Within r2SCAN+rVV10, CsTaS3 [P212121] is found to have an energy of formation of -1.37 eV/atom.
SnMgN2 [Pmn21] was studied in r2SCANh, where its energy of formation equals -0.38 eV/atom.
Within r2SCAN, PdLi2F6 [P42/mnm] is found to have an energy of formation of -2.30 eV/atom.
Within r2SCAN, VLi2N2 [Ibam] is found to have an energy of formation of -0.95 eV/atom.
Rh3W [P63/mmc] was studied in r2SCAN, where its energy of formation equals -0.28 eV/atom.
Al6Fe6Ti [Immm] was studied in r2SCAN, where its energy of formation equals -0.29 eV/atom.
BeMgRb2F6 [Fm-3m] was studied in r2SCAN, where its energy of formation equals -3.29 eV/atom.
Al2Au3Ba [P6/mmm] (no spin) was studied in r2SCAN, where its energy of formation equals -0.59 eV/atom.
Within r2SCAN, Ba2TcO5H2 [P2/m] is found to have an energy of formation of -2.07 eV/atom.
ThO2 [Fm-3m] was studied in r2SCAN+U, where its energy of formation equals -4.29 eV/atom. In experiments on it, the formation enthalpy is -1230.5 kJ/mol (single crystal, 298 K).
Within r2SCAN, MgKGeS3 [Cm] is found to have an energy of formation of -1.15 eV/atom.
Within r2SCANh, CdMgS2 [Pmc21] is found to have an energy of formation of -1.26 eV/atom.
Within PBE, ReCaB4 [Cmmm] is found to have an energy of formation of -0.38 eV/atom.
CrTl2KF6 [Fm-3m] was studied in r2SCAN, where its energy of formation equals -2.68 eV/atom.
Within PBE, Ga2PtRhY2 [Pmn21] is found to have an energy of formation of -1.00 eV/atom.
LuNaSe2 [R-3m] was studied in r2SCAN, where its energy of formation equals -1.94 eV/atom.
Within r2SCAN, BeYO2F [Cmcm] is found to have an energy of formation of -3.52 eV/atom.
FeSrF4 [I4/mcm] was studied in PBE, where its energy of formation equals -2.89 eV/atom.
tetragonal InAgSe2 was studied in r2SCAN+rVV10, where its energy of formation equals -0.50 eV/atom. When InAgSe2 (I-42d) is measured, the formation enthalpy is -241.8 kJ/mol.
CuAu-I AlGaAs2 was studied in r2SCAN+rVV10, where its energy of formation equals -0.52 eV/atom.
In2CdSe4 [P-42m] was studied in r2SCAN+rVV10, where its energy of formation equals -0.71 eV/atom.
Within r2SCAN+rVV10, KCsSe [P63/mmc] is found to have an energy of formation of -1.31 eV/atom.
Within r2SCAN, CeRuTl [P4/nmm] is found to have an energy of formation of -0.41 eV/atom.
Within r2SCAN+rVV10, Ga2MgTe4 [I-4] is found to have an energy of formation of -0.57 eV/atom.